AlC2Hf4Se (P-6m2), under biaxial strain of +1.5% in the (0001) plane / rSCAN / density of states N(E) averaged over approximately EF ± 0.2 eV 0.185 states/eV per atom
BiNb2Ni (P2_1/m), under biaxial strain of -0.5% in the (010) plane / r2SCAN meta-GGA / density of states N(E) averaged over approximately EF ± 0.2 eV 0.797 states/eV per atom / ΔE vs. the undeformed cell 0.247 meV atom⁻¹ / direction-averaged in-plane stress σip (positive for tension) -0.541 GPa
Mn2Al2Si (P-3m1) / DFT (PBEsol) / density of states N(E) averaged over approximately EF ± 0.2 eV 0.628 states/eV per atom / spin polarization near EF 11.25 % / G_VRH 65.56 GPa / modulus of elasticity (Hill average) 170.0 GPa / elastic stiffness coefficient c11 242.4 GPa / elastic stiffness coefficient c12 149.0 GPa
A15 Mo3Pt, under biaxial strain of +2% in the (001) plane / AM05 / density of states N(E) averaged over approximately EF ± 0.2 eV 1.091 states/eV per atom